{"formula": "tetragonal (P42/nmc) ZrO2 with Ga on 6.25% of the cation sites and compensating vacancies on 1.56% of the O sites", "case": "clamped to the polar phase's (001) plane at -2% biaxial strain, in its own lowest orientation, one quasi-random Zr30Ga2O63 cell", "xc": "r2SCAN+rVV10", "average AIM (Bader) charge of O [e]": -1.34}
{"formula": "GaAs (gallium(III) arsenide)", "case": "Va_Ga-Te_As complex, charge 0, spin 1, about C3v symmetry, nucleus: Ga with 4 As at 2.45 to 2.46 Å, 4.82 Å from the atom with the most spin, mean of 6 alike", "xc": "PBEsol on HSE06 geometries", "remark": "the ground state is unsure; probably depends on the cell's size; the isotropic part lacks core polarization", "A_iso(⁶⁹Ga) [MHz]": -4.45, "dipolar hyperfine coupling T(⁶⁹Ga) (A∥ = A_iso + 2T) [MHz]": 0.23}
{"formula": "a regular Si-Si bond with added F near the interface of Si4O5N2 on Si(001)", "case": "0.1 Å into the amorphous Si4O5N2 from interface 2", "xc": "HISS", "remark": "one site in one model; a lower state of another sort isn't counted; the defect moves or rebonds away from this site; includes a wider rearrangement of the stack; its depth differs with its charge; not checked against measurements", "Eb vs. free F atom (EF = EC of Si, positive if bound) [eV]": 4.16}
{"formula": "HfO2", "sg": "P42/nmc", "case": "Rh on Hf's site", "xc": "hybrid DFT (HSE06)", "remark": "less sure for a partly filled d or f shell; the host's gap may be too narrow", "trap level Et − Ev (2−/3−) [eV]": 3.79, "trap depth Ec − Et (2−/3−) [eV]": 2.55}
{"formula": "H-terminated Ge(111) (one H per surface Ge atom)", "case": "etch step (*Ge)GeH(OH)2 → *GeH + Ge(OH)2(g) (Ge(OH)2 leaving), 1.25 nm² cell", "xc": "r2SCAN+rVV10", "remark": "this method missed its lab check on desorption", "reaction energy to separated products [eV]": 0.91, "desorption energy of the gas-phase product [eV]": 0.25}
{"formula": "α-cristobalite SiO2(101) with 4.9 NH2 per nm²", "case": "etch step (*O)3Si(NH2) + HF(g) → (*O)2SiF(NH2) + *OH (HF breaking the Si-O back bond, with a neighbouring group of the surface as the proton's relay), 1.63 nm² cell", "xc": "HSE06-D3(BJ)//r2SCAN+rVV10", "remark": "r2SCAN+rVV10 missed its lab check on barriers; the surface is metastable, as it has a lower form", "reaction barrier measured from the adsorbed initial state [eV]": 1.47, "energy of the transition state with respect to the infinitely separated reactants [eV]": 0.78, "backward barrier [eV]": 0.94}
{"formula": "4H-silicon carbide", "sg": "No. 186", "case": "Mg_Si-Mg_Si complex, 4H polytype, charge +1, spin 5/2, on the hexagonal site of Si and the quasi-cubic site of Si, about Cs symmetry, nucleus: Si with 4 C at 1.84 to 1.88 Å, 3.89 Å from the atom with the most spin, mean of 2 alike", "xc": "DD-PBE0 on HSE06 geometries", "N↑ − N↓ in the atom's Voronoi cell [electrons]": 0.011}
{"formula": "bare Ta(110)", "case": "Si atom (in SiH3; bonded to 3 H, and to 3 Ta of the surface) of the adsorbed product of the step SiH4 → SiH3* + H*, coverage 0.81 per nm²", "xc": "r2SCAN ΔSCF on r2SCAN+rVV10 geometries", "remark": "not checked against measurements; the product may have lower forms", "Si 2p3/2 BE shift from Si with 4 bonded H neighbors in SiH4 vapor (WF of the adsorbate-free surface added) [eV]": -2.80, "initial-state Si 2p3/2 binding energy shift (vs. Si bound to 4 H in gaseous SiH4, work function of the adsorbate-free surface added) [eV]": 0.97, "final-state (FS) term of the Si 2p3/2 CLS (ref. Si bound to 4 H in SiH4 gas, adsorbate-free surface WF added) [eV]": -3.77}
{"formula": "ordered Hf0.5Zr0.5O2", "sg": "No. 7", "case": "N_O, on the O site with 2 Hf + 1 Zr neighbours at a mean 2.11 Å, net spin 1 μB at charge +2 and 0 μB at charge +1, in a metastable form at charge +2", "xc": "DD-r2SCAN", "remark": "such values missed their lab check", "vertical optical emission energy, conduction band to defect, charge +2 before capture [eV]": 2.89, "optical ionization energy (vertical) for electron detrapping from charge +1 [eV]": 5.73}
{"formula": "gas-phase reaction CH3CH2NH2 → CH2NH2 + CH3", "xc": "ωB97M(2)//PBE0-D3(BJ)", "remark": "not checked against measurements", "enthalpy change for the reaction at 298 K [kJ mol⁻¹]": 348.8}
{"formula": "non-crystalline In-Zn oxide of metal composition In:Zn = 2:1", "case": "Zn atom (bonded to 4 O; 3.82 Å from the defect) at interstitial H (charge -1; as a hydroxyl; nearest metals Zn at 2.5 Å, Zn at 2.6 Å, In at 2.7 Å, In at 2.8 Å and In at 2.9 Å)", "xc": "DFT (r2SCAN)", "remark": "not checked against measurements; a learned potential made the glass; metals trap two of the electrons, and in HSE06 such forms are almost never as stable as charge +1; includes a lasting rearrangement of the glass; without the cell's charged background, about 0.2 eV higher per unit of positive charge; with the core hole its sign may differ", "Zn 1s BE shift (initial state only) vs. mean Zn BE of the defect-free film [eV]": 0.12, "Zn 1s binding energy shift in the initial-state approximation, relative to the same atom without the defect [eV]": 0.10}
{"formula": "tetragonal strontium titanium oxide", "case": "Cd_Ti, net spin 1 μB at charge -1 and 0 μB at charge -2", "xc": "DD-r2SCAN", "remark": "one charge is never the lowest (negative U); depends on the cell's size; the host itself traps this carrier about as well; may include a distortion of the host itself", "trap level Et − Ev (−/2−) [eV]": 0.66, "trap depth Ec − Et (−/2−) [eV]": 3.09}
{"formula": "one adsorbed gold atom at a step with a triangular microfacet (B type) on the (111) surface of iridium", "xc": "r2SCAN+rVV10", "remark": "the program warned about an electronic state", "E_step − E_terrace (adatom at the lower step edge) [eV]": -0.671}
{"formula": "SiH3CH3(ad) → SiH2CH3(ad) + H(ad) on RuSi(110) (CsCl prototype, Ru/Si-terminated) with CO precoverage 6.2 nm⁻²", "case": "0.97 nm² cell", "xc": "harmonic transition-state theory on optB88-vdW//rev-vdW-DF2", "remark": "the same calculation in rev-vdW-DF2 missed its lab check on clean surfaces' barriers; it may split as it lands", "200 °C forward rate constant, log10(k/s⁻¹)": 6.4, "300 °C forward rate constant, log10(k/s⁻¹)": 7.6, "400 °C forward rate constant, log10(k/s⁻¹)": 8.4}
{"formula": "amorphous oxide with a metal composition of In:Ga:Zn = 3:1:1", "case": "Zn atom (bonded to 4 O at 1.89 to 2.09 Å), defect-free, quenched sample 7", "xc": "LAK on r2SCAN geometries", "remark": "such values missed their lab check; a learned potential made the glass", "zinc-67 quadrupolar coupling C_Q [MHz]": 27.0}
{"formula": "otherwise bare InN(10-10)", "case": "reaction NH3(g) + CH3* → NH2* + CH4(g) (exchange with a surface group; the molecule's H atom bonds to the surface group's C atom, and the rest of the molecule stays on the surface) at a surface In atom, a neighbouring N bears H, 1.61 nm² cell", "xc": "RPBE//r2SCAN+rVV10", "remark": "not checked against measurements; the barrier may be largely the molecule's release from another site", "activation energy with respect to the adsorbed reactant [eV]": 1.51, "ETS − E(separated reactants) [eV]": 0.62, "reverse activation energy from an intermediate [eV]": 1.16}
{"formula": "H at the coincidence-site interface formed by Cu(111) and wurtzite-type AlN(000-1) with N termination", "case": "one solute atom per 0.72 nm², matched at 13:9 surface cells, rotated by 13.9°, AlN strained by -2.2% and -2.2%", "xc": "DFT (r2SCAN)", "remark": "not checked against measurements; an idealized interface, with no sites tried inside the AlN; the cell's two interfaces act on each other across the thin layer", "lowest segregation energy, referenced to an interstitial site in bulk Cu (negative values favour segregation) [eV]": -1.05}
{"formula": "H stripping from SiHOC(CH3)(CHC(CH3)(O))* to SiOC(CH3)(CHC(CH3)(O))* + H* on ScSi(010) with Sc/Si termination (axes c < a < b)", "xc": "rev-vdW-DF2", "remark": "not checked against measurements", "reaction energy relative to isolated adsorbed species, without coadsorbate interactions [eV]": 0.05}
{"formula": "diamond (carbon)", "case": "Ga_C, charge 0, spin 1/2, about C3v symmetry", "xc": "hybrid DFT (HSE06)", "total spin population on the C atoms [electrons]": 0.92, "total spin population on the Ga atoms [electrons]": 0.08}
{"formula": "bare GaSb(110)", "case": "etch step *Ga + *SbH2 + HCl(g) → *Ga-Cl + SbH3(g) (HCl turning SbH2 into SbH3; once the site has reacted with 2 HCl), 1.58 nm² cell", "xc": "r2SCAN+rVV10", "ZPE correction to the reactant adsorption energy [eV]": 0.03, "ZPE correction to the reaction energy (separated reactants → separated products) [eV]": -0.01}
{"formula": "a shorted capacitor of polar (Pca21) ZrO2 (111) between Ru(0001) electrodes", "case": "6 cation planes thick, hcp Ru strained to fit the film, abrupt single-domain model, polarization counted from cubic fluorite, with 1/2 O removed and 1/2 N added for each outermost cation at its top interface, polarized toward the top interface", "xc": "RPBE on r2SCAN+rVV10 geometries", "remark": "not checked against measurements; includes any change in the interface's reconstruction", "energy change from the stoichiometric interface (relative to O2 and N2 at 0 K, uncorrected) [eV per O replaced]": 1.99}
{"formula": "dissociation of adsorbed cyclo[C(CH3)(SiI2)CHCHCHCH] into adsorbed cyclo[C(CH3)(SiI)CHCHCHCH] and adsorbed I on the Si-terminated (210) surface of HfSi (cell axes ordered b < c < a)", "xc": "rev-vdW-DF2", "breaking Si-I bond distance at the TS [Å]": 3.12, "transition-state imaginary-mode wavenumber with immobile slab atoms, sign dropped [cm⁻¹]": 49, "net Bader charge of the adsorbate at the transition state [e]": -0.90, "zero-point energy correction to the forward activation energy [eV]": 0.03}
{"formula": "Zn2SnO4 (P4122) with Zr on 6.25% of the Zn sites (1.5×10²¹ cm⁻³)", "case": "periodic array of neutral dopants, site beside 6 O, at the undoped r2SCAN lattice, site symmetry 2, no spin-orbit coupling", "xc": "LAK on r2SCAN geometries", "remark": "not checked against measurements; another form is close in energy, and other methods may prefer it", "shift of the lowest VBM sublevel (doped − undoped) [eV]": -0.428, "share of the valence-band-edge spectral weight in the lowest split level [%]": 10, "doping-induced shift of the second-lowest sublevel of the split valence band edge [eV]": -0.102, "spectral weight w of the second-lowest-lying state split from the VB edge [%]": 45, "doping-induced energy shift of the 3rd-lowest sublevel of the split valence band edge [eV]": 0.048, "spectral weight of the third-lowest level of the split top of the valence band [%]": 27}
{"formula": "diamond cubic Si", "sg": "Fd-3m", "case": "Au on Si's site next to N on Si's site, net spin 1 μB at charge +1 and 2 μB at charge 0", "xc": "DD-r2SCAN", "remark": "the spin is unsure; the carrier changes its orbital on the way; such barriers missed their lab check, and real ones can be far lower", "nonradiative electron capture barrier in the Marcus approximation, charge state +1 before capture [eV]": 1.86, "non-radiative hole-capture barrier by Marcus theory, starting from charge state 0 [eV]": 0.01}